DFT results

At the RPBE//rev-vdW-DF2 level, an overlayer of CH on the N-terminated (10-11) surface of ε-TaN (supercell area of 1.12 nm²) (remark: not checked against measurements) shows an integral formation energy per adsorbate at 0.9 nm⁻², CH4(g)/H2(g) references of 0.55 eV, an integral formation energy per adsorbate at 3.6 nm⁻², CH4(g)/H2(g) references of 0.60 eV, an integral formation energy per adsorbate at 4.5 nm⁻², CH4(g)/H2(g) references of 1.01 eV, an integral formation energy per adsorbate at 5.4 nm⁻², CH4(g)/H2(g) references of 1.35 eV, an integral formation energy per adsorbate at 7.1 nm⁻², CH4(g)/H2(g) references of 1.74 eV and an integral formation energy per adsorbate at 8.9 nm⁻², CH4(g)/H2(g) references of 2.00 eV. At the r2SCAN+rVV10 level, the reaction SiHCl3(g) → SiHCl2* + Cl* (dissociative adsorption; the two halves go to the two atoms of one dimer) at whichever two nearby dimer atoms give the lowest path (bare Si and bare Si) on clean Si(001)-(2×1) surface, εxx = εyy = +1.5% (2.44 nm² supercell) (remark: not checked against measurements) shows an E_ads before reaction (negative = bound) of -0.39 eV and an E_rxn (product vs. separated reactants) of -2.47 eV. According to r2SCAN+rVV10 + harmonic transition-state theory on rescaled rev-vdW-DF2 geometries and vibrations, H migration at W(110) (toward the bulk) (from the most stable adsorbed state of H to its most stable absorbed state at depth ≤ 2.15 Å, at 1.8 atoms/nm², tunneling ignored) has a log₁₀[k(200 °C)/s⁻¹] of -7.4, a log₁₀[k(300 °C)/s⁻¹] of -3.8 and a log₁₀[k(400 °C)/s⁻¹] of -1.3. At the optB88-vdW//rev-vdW-DF2 level, the reaction Al(CH3)Cl* → AlCl* + CH3* on Al-terminated Al3Ti(110) (remark: the same calculation in rev-vdW-DF2 missed its lab check; the top lies below the separated reactants or products) shows an activation energy from the adsorbed reactant of 0.45 eV. At the r2SCAN on r2SCAN+rVV10 geometries level, an S atom (bonded to 3 Rh of the surface) of adsorbed atomic S on clean (111) surface of rhodium (adsorbate coverage of 1.01 per nm²) shows a ground-state Bader charge of S of -0.25 e, a final-state Bader charge of S, including the core-hole charge of -0.33 e and a gain in QTAIM electron population of the adsorbate due to the core hole (exaggerates the charge transfer) of 1.08. At the PBE0-D3(BJ)/SMD//B3LYP-D4 level, Si-O bond breaking by HF(aq) in SiO2 modeled as a Si(OSiH3)(OH)2-OSiH3 cluster (3 extra explicit H2O, [etchant] = 1 M, associative pathway) (remark: this method missed its lab check) shows a Gibbs energy of activation at 25 °C taken as the largest increase from the reactants or any preceding minimum of 57.4 kJ/mol and a log10(k_Eyring/s⁻¹) per bond at 25 °C with 1 mol/L etchant of 2.7. At the rev-vdW-DF2 level, the NO(ads) layer on TiSi2(131) (C54 phase, Si/Ti-term., a < b < c) (supercell area of 1.11 nm²) shows a WF at 10.9 per nm² of 6.76 eV and a q_Bader per adsorbate (average, 10.9 nm⁻²) of -1.42 e. According to ωB97M-V//ωB97X-D3(BJ), the gas-phase ion-pair formation e⁻ + InMe2(SiH3) → InMe2⁺ + SiH3⁻ + e⁻ (remark: not checked against measurements) has a reaction threshold energy from thermochemistry at 0 K of 7.08 eV. At the ωB97M-V/SMD//B3LYP-D4 with 12 explicit outer waters level, the acid dissociation C3H3O4⁻ ⇌ C3H2O4²⁻ + H⁺ in aqueous solution (ligand, in any protonation state: malonate) (remark: the method's mean absolute error on like measurements is 1.1 log units; a structure keeps a stray imaginary mode) shows an acid ionization constant (pK_a) at 25 °C of 5.1 and a standard Gibbs free energy of reaction at 25 °C of 29.1 kJ/mol. According to PBEsol, the band of the up-and-down vibration of H bonded to three Ru (one mode per cell) at the reacting site after the step N2H4 → NHNH2* + H* (N2H4 dissociates at a bond to H) on clean (0001) surface of ruthenium (1.0 nm² surface cell) (remark: not checked against measurements; the product may have lower forms) has an infrared band strength per cell for out-of-plane polarisation of 0.2 km/mol. According to r2SCAN on r2SCAN+rVV10 geometries, a free-standing (111) film of 5 cation layers cut from rhombohedral (R3) HfO2 (indexed on a 5.1 × 5.1 × 5.1 Å cell, with 2 H2O taken up on each face per 44 Å² cell, faces named by its polarization as cut) (remark: not checked against measurements; the film left that phase as it relaxed, and what it became depends on the search; sensitive to the arrangement of H) has a ΔE_vac (P+ surface minus P− surface) of 0.00 eV. According to r2SCAN, the (C(Si) + V(O)) complex in alpha-quartz SiO2 (charge-state-specific ground-state geometry) (remark: depends on the cell's size; not checked against measurements) has a lowest principal value of the defect elastic dipole, q = -2, Fermi energy at the valence-band maximum (expansion positive) of -14.4 eV, a middle principal elastic dipole moment at charge -2, Fermi level at VBM (sign convention: positive expands the crystal) of -2.0 eV and a P1 in the -2 charge state for EF = Ev (elastic dipole principal values ordered P1 ≥ P2 ≥ P3, positive for dilatation of the crystal) of 11.8 eV. At the dielectric-dependent range-separated hybrid r2SCAN level, Pt interstitial inside the layer of free-standing monolayer 1T-PtSe2 (remark: the same atoms are lower as another defect; such values missed their lab check) shows an ε(+/0) − Ev of 0.71 eV, a donor ionization energy (+/0) of 1.76 eV, a CTL (+1/0) w.r.t. vacuum of -5.73 eV, an acceptor ionization energy (0/−) of 1.80 eV, an Ec − ε(0/−) of 0.67 eV and a CTL (0/-1) w.r.t. vacuum of -4.64 eV. According to RPBE//rev-vdW-DF2, dissociation of adsorbed TaF4 into TaF3* and F* on Al-terminated Al3Ta(110) has an activation energy from the adsorbed reactant of 0.47 eV. At the transition-state theory on rev-vdW-DF2//r2SCAN+rVV10 level, RuO4 adsorbed on a full inhibitor layer of butylphosphonic acid (bound by BuPO3H2 → PC4H10O3* + ½ H2; 5.6 per nm²) on clean (100) surface of TiN (surface cell area 1.78 nm²) (remark: not checked against measurements; its electronic state is in doubt; the adsorbed precursor is ionized, so this holds only at about one per cell; with estimated vibrations) shows an Arrhenius E_des for intact molecular desorption at 250 °C of 0.55 eV, a log10 of the rate coefficient for molecular desorption in s⁻¹ at 150 °C of 8.8, a log10 of the rate coefficient for molecular desorption in s⁻¹ at 250 °C of 10.1 and a log10 of the rate coefficient for molecular desorption in s⁻¹ at 350 °C of 11.0. At the HSE06 on r2SCAN geometries level, an In atom (neighbours O at 2.10, 2.12, 2.13, 2.20 and 2.23 Å; nearest metal Zn at 2.87 Å; 2.47 Å from the defect) at interstitial H (charge +1; as a hydroxyl; nearest metals In at 2.5 Å, Zn at 2.6 Å, In at 2.8 Å, In at 2.8 Å and Zn at 2.8 Å) in amorphous indium gallium zinc oxide with an atomic ratio of In:Ga:Zn = 3:1:1 (remark: such values missed their lab check, which had only other elements; a learned potential made the glass; includes a lasting rearrangement of the glass) shows a ¹¹⁵In C_Q of 330 MHz and a quadrupolar asymmetry parameter ηQ of 0.35. At the DD-RSH-CAM level, the H(i) defect in anatase (TiO2) (remark: this method missed its lab check) shows a highest stable charge state of 1 e and a lowest stable charge state of 0.00 e. According to r2SCAN-D4//ωB97X-D3(BJ), the gas-phase dissociative electron attachment e⁻ + Sb(OH)3 → Sb(OH)2 + OH⁻ (remark: not checked against measurements) has a reaction threshold energy from thermochemistry at 0 K of 2.14 eV. At the ωB97M(2)//PBE0-D3(BJ) level, the gas-phase reaction GaMe2(Me-amd) → GaMe(Me-amd) + Me (Me-amd: N,N'-dimethylacetamidinato) (remark: not checked against measurements) shows a bond dissociation enthalpy, ΔH_298 of 328.9 kJ/mol. At the transition-state theory with Eckart tunneling on r2SCAN-D4//ωB97X-D3(BJ) level, the vapor-phase conversion of Co(CO)3 into CoHCl(CO)3 via HCl oxidative addition (remark: the same calculation in ωB97M-V missed its lab check on rates; overstated, as the saddle lies below the reactants; may be far slower at low pressure) shows a common logarithm of the high-pressure limiting rate coefficient in cm³ molecule⁻¹ s⁻¹ at 100 °C of -9.4, a common logarithm of the high-pressure limiting rate coefficient in cm³ molecule⁻¹ s⁻¹ at 200 °C of -9.6, a common logarithm of the high-pressure limiting rate coefficient in cm³ molecule⁻¹ s⁻¹ at 300 °C of -9.8 and a common logarithm of the high-pressure limiting rate coefficient in cm³ molecule⁻¹ s⁻¹ at 400 °C of -10.0. According to PBEsol ΔSCF on r2SCAN+rVV10 geometries, a surface O atom (bonded to Ga and In, and to Zn of the adsorbate; 0.1 Å below the adsorbate-free surface's top heavy atom) beside intact adsorbed ZnCl2 on clean amorphous InGaZnO4 surface (adsorbate coverage of 0.86 per nm²) (remark: its lab check passed, but had no case like this; one small patch, and a learned potential made the glass) has an O 1s BE (vs. E_vac of the adsorbate-free surface, one-point calibration to experiment) of 536.60 eV and a ΔBE(O 1s) vs. the substrate peak of 0.51 eV. At the ωB97X-D3(BJ) level, an intermediate of the gas-phase ligand exchange IrF6 + SiCl4 → IrClF5 + SiCl3F (quartet, whose only reacting bonds are the old Ir-F and the new Si-F) shows a Si–F distance (bond formed in the reaction) of 1.65 Å and a Mayer bond order (MBO) of the Si–F bond created during the reaction of 0.86. According to PBEsol, zinc-blende-type Al0.75Sc0.25N alloyed with Ga at a cation fraction of 33.3% (zero stress, one Al20Ga16Sc12N48 special quasirandom structure (SQS)) (remark: not checked against measurements) has an energy relative to the wurtzite phase of 70.9 meV per formula unit. According to HSE06 (relaxed in HSE06), interstitial O in a non-crystalline In-Ga-Zn mixed oxide (In:Ga:Zn = 2:1:1 by moles of metal) (O_a–O_b peroxo species when q = 0, r(O_a–In) = 2.25, 2.34 Å, r(O_b–In) = 2.23, 2.29, 2.30 Å) (remark: a learned potential made the glass; not checked against measurements, and a related check on crystals missed; one site in one model; a lower form of another sort isn't counted) has an Ec − ε(0/−) of 0.35 eV, an Ec − ε(−/2−) of 1.14 eV, an acceptor ionization energy (0/−) of 1.85 eV and an ε(−/2−) − Ev of 1.06 eV. According to ωB97M-V//PBE0-D3(BJ), the gas-phase reaction [AlCl2Br]2 → 2 AlCl2Br has a dissociation enthalpy (T = 298 K) of 126.9 kJ/mol, a reaction Gibbs free energy at 298 K and 1 bar of 72 kJ/mol, a reaction Gibbs free energy at 500 K and 1 bar of 32 kJ/mol and a reaction Gibbs free energy at 700 K and 1 bar of -8 kJ/mol. According to one-shot HSE06 on r2SCAN+rVV10 orbitals and geometries, a free-standing (110) film of 8 cation layers cut from polar orthorhombic (Pca21) Hf0.5Zr0.5O2 (polar axis c, Hf and Zr in alternate planes, with 1 H2O taken up on each face per 37 Å² cell) (remark: not checked against measurements; sensitive to the arrangement of H; the k-mesh can miss a band edge) has an electron affinity from the bulk CBM, averaged over both surfaces of 1.35 eV. At the rev-vdW-DF2 level, adsorbed O atom on Al3Sc(111) with mixed Al–Sc termination (remark: this method missed its lab check) shows a reaction energy of formation from gaseous H2O and gaseous H2 of -2.20 eV. At the harmonic transition-state theory on rev-vdW-DF2 level, the elementary step *Al(CH3CH(CH2)CH3)(Me-amd) → *Al(CH3CH(CH2)CH3) + *Me-amd on the Al/Ni termination of NiAl(110) (Me-amd: N,N'-dimethylacetamidinate) (remark: this method missed its lab check on barriers; the saddle has no imaginary mode on a rigid slab) shows a log10(k1/s⁻¹), forward step, T = 200 °C of 4.9, a log10(k1/s⁻¹), forward step, T = 300 °C of 6.1, a log10(k1/s⁻¹), forward step, T = 400 °C of 6.9 and a log10(k_rev/s⁻¹) at 300 °C, per site at unit coverages of 10.4. At the scalar-relativistic r2SCAN level, a neutral V atom interacting with a neutral Cr atom in vacuum (most stable electronic state found, plus sign indicates excess positive charge on the Cr side) shows a dipole moment μ at an interatomic distance of 0.5 Å of -0.66 D, a dipole moment μ at an interatomic distance of 0.6 Å of -0.39 D, a dipole moment μ at an interatomic distance of 0.7 Å of -0.13 D, a dipole moment μ at an interatomic distance of 0.8 Å of -0.32 D, a dipole moment μ at an interatomic distance of 0.9 Å of -0.66 D and a dipole moment μ at an interatomic distance of 1 Å of -0.80 D. At the r2SCAN+rVV10 level, P42/nmc-phase ZrO2 with 1.56% O-site vacancies left uncompensated (Zr32O63 supercell, zero stress) shows a density ρ of 6.080 g/cc and an ω_eff of the polar phonons of 211 cm^-1. According to r2SCAN+rVV10 on rescaled r2SCAN geometries, C bound to the Si vacancy in RuSi (Pm-3m, cubic) (C coordinated by 1 Si and 4 Ru, vacancy formation energy included, C from CH4 releasing H2, removed Si referenced to elemental Si) (remark: not checked against measurements) has a heat of solution without zero-point correction of 4.28 eV and an E_sol incl. r2SCAN ZPE of 3.73 eV. According to PBEsol + Landauer transport, the (1 1 10)[1-10] symmetric tilt grain boundary in C11b WSi2 (remark: the same calculation in r2SCAN missed its lab check on pure metals' clean boundaries; sensitive to the cell, as the crystal has few channels) has an ASR (area-specific resistance) of 7.75 fΩ m², a mean electron reflection probability of 55.8 % and a specific Landauer conductance (per unit area) of 0.07200 ×10¹⁵ S/m².